r2SCAN gives PtSiSb [Pbca, no. 61] a shear modulus μ of 86 GPa and an E of 212 GPa.
r2SCAN gives B2 MnNi [Pm-3m] a shear modulus μ of 70 GPa and an E of 181 GPa.
r2SCAN predicts that LaTh3S4 [C2/m, no. 12] has a shear modulus μ of 41 GPa and an E of 109 GPa.
PBEsol gives Cr5Si3 [I4/mcm, no. 140] a shear modulus μ of 146 GPa and an E of 365 GPa.
PBEsol predicts that niningerite (MgS) has a shear modulus μ of 55 GPa and an E of 133 GPa.
r2SCAN gives Zr5C3As2 [R-3m, no. 166] a shear modulus μ of 116 GPa and an E of 286 GPa.
r²SCAN+U predicts that La15Cu16InO48 [R3, no. 146] has a shear modulus μ of 80 GPa and an E of 207 GPa.
r2SCAN gives La3Mg7In4 [Immm, no. 71] a shear modulus μ of 27 GPa and an E of 67 GPa.
r2SCAN gives Fe4Ni15Sn [P4/m, no. 83] a shear modulus μ of 99 GPa and an E of 256 GPa.
r²SCAN+rVV10 predicts that K2ReF8 [Pnma, no. 62] has a shear modulus μ of 16 GPa and an E of 41 GPa.
r²SCAN+rVV10 predicts that alpha2-Ti3Ga has a shear modulus μ of 61 GPa and an E of 157 GPa.
PBEsol gives Hf2CoP [P21/m, no. 11] a shear modulus μ of 93 GPa and an E of 237 GPa.
r2SCAN gives SrNiSn2 [Cmcm, no. 63] a shear modulus μ of 32 GPa and an E of 83 GPa.
r2SCAN gives NaTiSi2O6 [C2/c, no. 15] a shear modulus μ of 62 GPa and an E of 156 GPa.
r²SCAN+rVV10 gives BaSr3Sb2O [I4mm, no. 107] a shear modulus μ of 28 GPa and an E of 68 GPa.
r²SCAN+rVV10 gives A15 Mo3Si [Pm-3n, no. 223] a shear modulus μ of 144 GPa and an E of 368 GPa. In the lab, it shows a Young's modulus of 295 GPa (A15).
r2SCAN predicts that Fe3Ni8 [Cmmm, no. 65] has a shear modulus μ of 101 GPa and an E of 261 GPa.
r2SCAN predicts that La2AlGe2 [Immm, no. 71] has a shear modulus μ of 44 GPa and an E of 109 GPa.
r²SCAN+rVV10 predicts that K2HoF5 [Pnma] has a shear modulus μ of 25 GPa and an E of 63 GPa.
r2SCAN gives Ga2AsSe [P4/mmm] a shear modulus μ of 50 GPa and an E of 123 GPa.
r2SCAN gives Ta11Cr4 [P42/mnm, no. 136] a shear modulus μ of 87 GPa and an E of 224 GPa.
r2SCAN gives FeCo3B4 [Pm] a shear modulus μ of 157 GPa and an E of 399 GPa.
r²SCAN+U predicts that InV2O5 [Cmcm, no. 63] has a shear modulus μ of 65 GPa and an E of 174 GPa.
r2SCAN predicts that Ti2Mn3Ge [P63/mmc, no. 194] has a shear modulus μ of 92 GPa and an E of 209 GPa.
r²SCAN+rVV10 gives Ca2PdZn2 [Immm, no. 71] a shear modulus μ of 23 GPa and an E of 60 GPa.
r2SCAN gives MgInGaS4 [P4122, no. 91] a shear modulus μ of 38 GPa and an E of 98 GPa.
r2SCAN gives CuAl2-type Ta2Ni a shear modulus μ of 98 GPa and an E of 258 GPa.
r2SCAN predicts that La11V4O26 [P-1, no. 2] has a shear modulus μ of 41 GPa and an E of 106 GPa.
r2SCAN gives HfIrGe [Pnma, no. 62] a shear modulus μ of 96 GPa and an E of 250 GPa.
r2SCAN predicts that Gd3NiSi2 [Pnma, no. 62] has a shear modulus μ of 42 GPa and an E of 107 GPa.
r2SCAN gives Sc2O [I41/amd] a shear modulus μ of 74 GPa and an E of 185 GPa.
r2SCAN gives Y2Ni3Rh [R-3m, no. 166] a shear modulus μ of 47 GPa and an E of 125 GPa.